DFT results

Task: estimate the rev-vdW-DF2 result for SiH₃SiH₂* → SiH₃* + SiH₂* on Si-terminated Mo₅Si₃(110) (remark: this method missed its lab check).
Answer: barrier height from the adsorbed reactant to the transition state 0.38 eV

Task: estimate the r2SCAN+rVV10 result for the reaction Ga(C2H5)3(g) + H* → Ga(C2H5)2* + C2H6(g) (exchange with a surface group; the molecule's C atom bonds to the surface group's H atom, and the rest of the molecule stays on the surface) at a surface P atom on H:InP(001)-2×2 (one H per dimer, 1.39 nm² cell) (remark: not checked against measurements).
Answer: energy barrier measured from the adsorbed state 0.92 eV, relative energy of the transition state (zero = separated reactants) -0.35 eV and reverse activation energy from the adsorbed products 1.14 eV

Q: What does DFT-HSE06 give for carbon at an interstitial site (Cᵢ) in monoclinic hafnium dioxide (P2₁/c) (charge -1, spin 1/2, about C1 symmetry, nucleus: O with 4 Hf at 2.12 to 2.32 Å, 2.64 Å from the atom with the most spin) (remark: this charge is never the stable one)?
A: The ¹⁷O HFC principal value A_ii (lowest in magnitude) is -2.21 MHz, the oxygen-17 hyperfine interaction tensor eigenvalue with the middle absolute value is -2.38 MHz, the ¹⁷O A-tensor eigenvalue of largest magnitude is -10.5 MHz and the A_iso^core(¹⁷O) is 1.84 MHz.

Task: estimate the DFT-HSE06 result for Zn_Sn point defect in unsupported puckered 2D SnSe (remark: one charge is never the lowest in HSE06 (negative U); such values missed their lab check).
Answer: (2-/-) thermodynamic transition level above the valence band edge 1.59 eV, (2-/-) thermodynamic transition level below the conduction band edge 0.01 eV and CTL (-1/-2) w.r.t. vacuum -3.18 eV

Task: estimate the RPBE result for W (wolfram) (Im3̄m) (tensile axis ∥ [110], all other σ_ij = 0) (remark: the same calculation in r2SCAN missed its lab check; in r2SCAN an instability sets in before the peak).
Answer: ideal tensile strength (first maximum of the true stress) 48.0 GPa

Q: What does LC-ωPBE-D3(BJ)/SMD//B3LYP-D4 give for the aqueous reaction Si(OH)₃-N(SiH₃)₂ + HF + HCl (Si–N cleavage, silicon nitride cluster model) (microsolvated by 3 additional H2O, c(preassociated etchant) = 1 mol/L, associative path) (remark: this method missed its lab check; ωB97M-V's Si-N barriers are far below those from measured etch rates)?
A: The overall free-energy barrier ΔG‡ (25 °C, largest climb from the reactants or any earlier minimum) is 56.1 kJ/mol and the decadic logarithm of the Eyring–Polanyi rate per bond in s⁻¹ at 25 °C with the pre-formed etchant complex at 1 mol dm⁻³ is 3.0.

Q: What does optB88-vdW//rev-vdW-DF2 give for CH₃CH₂C(ad) → CH₃CHC(ad) + H(ad) on β-Mo₂N(001) (Mo/N-terminated) (remark: the same calculation in rev-vdW-DF2 missed its lab check)?
A: The barrier height from the adsorbed reactant to the transition state is 0.36 eV.

Q: What does DFT-HSE06 give for the nitrogen–zinc complex (N_Si–Zn_Si) in c-elemental silicon (charge 0, spin 1/2, about Cs symmetry, nucleus: Zn with 3 Si at 2.39 to 2.48 Å and 1 N at 2.40 Å, part of the defect, 2.48 Å from the atom with the most spin) (remark: the isotropic part lacks core polarization)?
A: The principal component of A(⁶⁷Zn) with the smallest absolute value is -6.28 MHz, the zinc-67 hyperfine interaction along the principal axis of intermediate coupling strength is -34.1 MHz and the principal component of A(⁶⁷Zn) with the largest absolute value is -38.0 MHz.

Task: estimate the RPBE ΔSCF on r2SCAN+rVV10 geometries result for a C atom (in C2H6ClSi; bonded to 3 H and Si; one of 2 alike) of reacted SiMe2Cl2 (split into C2H6ClSi (on Rh) and Cl (on Rh)) on uncovered (111) face of rhodium (coverage 1.01 × 10¹⁴ cm⁻²) (remark: not checked against measurements; other products may be lower).
Answer: core-level C 1s binding-energy shift (relative to C bonded to 3 H and Si in gaseous SiMe2Cl2, after adding the adsorbate-free surface's work function) -1.91 eV

Task: estimate the LDA on r2SCAN+rVV10 geometries result for a vacuum-separated ZrO₂ (010) slab containing 6 cation layers and constructed from the monoclinic structure (space group P21/c) (added O coverage of 1 per 27 Å² on each face, bound as peroxide) (remark: not checked against measurements).
Answer: surface energy γ (mean of both faces, relative to the crystal and free O2 at 0 K) 1.26 J/m², ΔE vs. bulk m-phase (P21/c) and free O₂ at 0 K 351.2 meV per cation, oxygen adsorption energy E_ads per adatom in the peroxo configuration, with respect to the clean film and O₂ (exothermic if negative) -0.536 eV and absolute difference in E_vac between the top and bottom surfaces 0.00 eV

Task: estimate the DFT-r2SCAN result for an O atom (bonded to 3 In and 1 Zn; 2.74 Å from the defect) at an O vacancy (charge 0; the missing O was bonded to 2 In and 1 Zn; nearest metals In at 1.7 Å, Zn at 1.7 Å, In at 1.8 Å, Zn at 3.4 Å and Zn at 3.5 Å) in amorphous ternary oxide containing indium and zinc in a mole ratio of 1 to 1 (remark: such values missed their lab check; a learned potential made the glass).
Answer: ¹⁷O NMR quadrupolar coupling parameter C_Q 4.49 MHz and η (EFG) 0.33

Q: What does DD-PBE0 on r2SCAN geometries give for an extra Na atom in amorphous hydrogenated SiC (SiC:H) containing 42% H (in charge state +1, mean value across supercells) (remark: not checked against measurements; the glass is a bond-switching model)?
A: The ΔE‡ for 10 Å migration from the lowest-energy site is 0.73 eV.

Task: estimate the DFT-PBEsol result for monoclinic (P21/c) Hf0.5Zr0.5O2 with Y on 6.25% of the cation sites and compensating vacancies on 1.56% of the O sites (clamped to the polar phase's (111) plane at +1% biaxial strain, in its own lowest orientation, one quasi-random Hf15Zr15Y2O63 cell) (remark: not checked against measurements; the monoclinic phase is strongly distorted).
Answer: calculated VBM–CBM gap (counting any defect levels) 4.02 eV

Task: estimate the ωB97M-V/SMD//B3LYP-D4 with no outer waters result for the aqueous species Ce(C₆H₅O₂)(H₂O)₇²⁺ (capped square antiprismatic, doublet, ligand bound by 1 phenolic O and 1 phenolic OH, protonated at coordinated phenolic O; ligand, in any protonation state: catecholate).
Answer: q_IAO(Ce) 1.43 e, intrinsic atomic orbital charge on the catecholate ligand -0.48 e, IAO group charge averaged over the water ligands 0.15 e, charge of the most positive hydrogen atom in the intrinsic atomic orbital basis 0.428 e and Ce spin population 1.01

Task: estimate the rev-vdW-DF2 on r2SCAN+rVV10 geometries result for Mn/1H-MoSe₂ free-standing monolayer with one Se2 double vacancy, both Se atoms of a column removed (one Mn atom) (remark: the same calculation in r2SCAN+rVV10 missed its lab check).
Answer: adsorption energy at the most stable site, relative to the isolated atom (positive = bound) 2.96 eV and relative energy of the deepest site (zero: adatom on pristine sheet) -2.34 eV

Q: What does r2SCAN ΔSCF on r2SCAN+rVV10 geometries give for an N atom (in C12H29N3Ta; bonded to 2 C and Ta) of reacted Ta(NtBu)(NEt2)3 (split into C12H29N3Ta (on Si and Ti) and C4H10N (on Si and Ti)) on clean C54-TiSi₂(001) (coverage 0.64 × 10¹⁴ cm⁻²) (remark: its lab check passed, but had no case like this; the thin slab distorts; the surface is metastable, as it has a lower form; other products may be lower)?
A: The Fermi-referenced N 1s XPS binding energy calibrated to a single measured peak is 398.06 eV.

Q: What does B3LYP-D4/C-PCM give for the first transition state for cleavage of the Si–O bond in the SiO₂ cluster model Si(OH)₃-OSi(OH)₃ by OH⁻ in aqueous solution (2 further explicit waters, etchant at 1 mol/L, associative path; at this point: Si-O forms and H transfer)?
A: The length of the Si–O bond to the leaving group is 1.664 angstrom, the imaginary-mode frequency ν_i (magnitude) is 564 cm-1, the Si-O distance (forming bond) is 1.975 angstrom and the angle θ between the incipient bond and the bond to the leaving group (LG) is 88 degrees.

Q: What does RPBE//rev-vdW-DF2 give for the reaction RuCl₂(CO)₃(gas) + 8 Al(CH₃)₃(gas) ⟶ RuAl₆(solid) + 2 AlCl(gas) + 3 CO(gas) + 24 CH₃(gas) (remark: this method missed its lab check, putting depositions too far uphill)?
A: The electronic energy of reaction is 40.59 eV, the thermodynamic driving force as ΔG of reaction at 200 °C, each gas at 1 bar is 25.67 eV, the thermodynamic driving force as ΔG of reaction at 300 °C, each gas at 1 bar is 23.02 eV and the thermodynamic driving force as ΔG of reaction at 400 °C, each gas at 1 bar is 20.42 eV.

Q: What does r2SCAN+rVV10 give for the reaction O-H* + TiBr4 → O-TiBr3* + HBr (first ligand exchange) on α-cristobalite SiO2(101) with 4.9 single silanols per nm² (1.63 nm² cell)?
A: The Δμ_z per cell (z outward, surface after the step minus surface before, any gaseous product removed) is -0.06 e Å.

Q: What does DFT-r2SCAN give for polar Pca2₁ Hf₀.₅Zr₀.₅O₂ containing Sc on 6.25% of cation sites together with compensating O-site vacancies on 1.56% of O sites ((001) layer under equibiaxial strain of +2%, one Hf₁₅Zr₁₅Sc₂O₆₃ special quasi-random cell, domain-wall-free switching through Pbcm with oxygen displaced across the cation layers) (remark: the same calculation in r2SCAN+rVV10 missed its lab check; real films switch at far lower fields)?
A: The E_c,int from the path's maximum slope, forward direction is 17.3 MV/cm and the intrinsic switching field from the maximum slope of the energy path, backward is 17.0 MV/cm.

Task: estimate the rev-vdW-DF2//r2SCAN+rVV10 result for the reaction Ge2H6(g) → GeH3* + GeH3* (dissociative adsorption; the two halves go to facing atoms of two dimer rows) at whichever two nearby dimer atoms give the lowest path (bare Ge and bare Ge) on clean Ge-terminated Si(001)-(2×1) (A = 2.36 nm² per surface cell) (remark: r2SCAN+rVV10 missed its lab check on barriers).
Answer: energy barrier measured from the adsorbed state 0.65 eV, relative energy of the transition state (zero = separated reactants) 0.09 eV, energy barrier of the reverse step 1.32 eV and overall kinetic barrier (largest cumulative energy climb between any state and a later one) 0.65 eV

Task: estimate the PBEsol on rescaled r2SCAN geometries result for Ta (tantalum metal) (Im3̄m) (remark: not checked against measurements).
Answer: bulk ballistic conductance per unit area along [12̄1] at 300 K 1.81 ×10¹⁵ S/m²

Q: What does DFT-r2SCAN give for an In atom (with a share of the trapped electrons; neighbours O at 2.13, 2.14 and 2.26 Å; nearest metal Zn at 2.57 Å; 2.4 Å from the defect) at interstitial H (charge -1; as a hydroxyl; nearest metals In at 2.4 Å, In at 2.5 Å, Ga at 2.6 Å, Zn at 2.7 Å and Zn at 2.8 Å) in amorphous In-Ga-Zn oxide (In:Ga:Zn = 3:1:2) (remark: a learned potential made the glass; metals trap two of the electrons, and in HSE06 such forms are almost never as stable as charge +1)?
A: The increase in s-electron count within the atomic sphere relative to the same atom without the defect is 0.17.

Q: What does scalar-relativistic r2SCAN give for a neutral B atom interacting with a neutral Pd atom in vacuum (most stable electronic state found)?
A: The highest occupied one-electron energy level at an internuclear separation of 1.5 Å is -4.62 eV.

Q: What does LAK on r2SCAN geometries give for an O atom (bonded to 3 Zn; 3.05 Å from the defect) at an O vacancy (charge 0; the missing O was bonded to 4 Zn; nearest metals Zn at 1.5 Å, Zn at 1.7 Å, Zn at 2.0 Å, Zn at 2.1 Å and Zn at 2.8 Å) in amorphous ternary oxide containing gallium and zinc in a mole ratio of 1 to 5 (remark: such values missed their lab check; a learned potential made the glass)?
A: The ¹⁷O NMR quadrupolar coupling parameter C_Q is 4.64 MHz.

Task: estimate the harmonic transition-state theory on r2SCAN+rVV10//rev-vdW-DF2 result for the reaction Mo(N(CH3)2)4* → Mo(N(CH3)2)3* + N(CH3)2* on Mo(110) precovered with 4.6 H per nm² (in-plane cell area 1.75 nm²) (remark: the same calculation in rev-vdW-DF2 missed its lab check on clean surfaces' barriers; may be too fast, as any rise to the separated fragments isn't counted).
Answer: log10 k_f(200 °C) in s⁻¹ 12.7, log10 k_f(300 °C) in s⁻¹ 12.6, log10 k_f(400 °C) in s⁻¹ 12.6 and log10 γ (reaction probability per gas-phase collision with the surface, no blocking by the layer, 300 °C) 0.0

Q: What does PBEsol at r2SCAN's lattice give for the magnesium–silicon complex (Mg_Zn–Si_Ga) in InGaZnO₄ (indium gallium zinc oxide) (P2/m) (Ga and Zn ordered in rows, charge +1, C1 symmetry, local vibrational mode: the highest of 4, mainly a stretch of O-Si) (remark: its lab check passed, but had no case like this)?
A: The harmonic wavenumber is 879 cm-1.

Task: estimate the DFT-PBEsol result for Sb-doped antipolar orthorhombic Pbca Hf₀.₅Zr₀.₅O₂ with 18.8% Sb on the cation sites and 4.69% charge-compensating O vacancies on the O sites (0 GPa, Hf₁₃Zr₁₃Sb₆O₆₁ quasirandom supercell, single configuration) (remark: not checked against measurements; the antipolar phase is strongly distorted).
Answer: energy relative to the polar orthorhombic Pca2_1 phase 12.5 meV per formula unit

Task: estimate the B2GP-PLYP-D3(BJ)//ωB97X-D3(BJ) result for the gas-phase dissociative ionization e⁻ + SeMeBr → SeBr⁺ + CH3 + 2 e⁻ (remark: not checked against measurements).
Answer: thermochemical threshold at 0 K 11.53 eV

Q: What does HSE06 ΔSCF on r2SCAN+rVV10 geometries give for an N atom (bonded to H and 2 Si) of gaseous disilazane (single molecule in vacuum)?
A: The N 1s CEBE (vs. vacuum, calibrated to one measured line) is 404.32 eV and the N 1s CLS relative to N coordinated to 3 H in an isolated NH₃ molecule is -1.20 eV.

Task: estimate the B2GP-PLYP-D3(BJ)//ωB97X-D3(BJ) result for dissociative ionization of gaseous P(O)H into PH + O⁺ + 2 e⁻ by electron impact (remark: not checked against measurements).
Answer: thermochemical threshold at 0 K 19.38 eV

Task: estimate the BEEF-vdW on rescaled rev-vdW-DF2 geometries result for substitutional N (Si site, 1.4 Å deep) in Si-terminated RhSi(011) (MnP prototype) (c > a > b cell setting, N does not stay on the site when relaxed) (remark: the same calculation in rev-vdW-DF2 missed its lab check on pure metals).
Answer: E_form(N_Si) with respect to NH₃(g) − 3/2 H₂(g) and solid Si 3.80 eV and impurity segregation energy, E(this site) − E(same site type 4.2 Å deep) -0.74 eV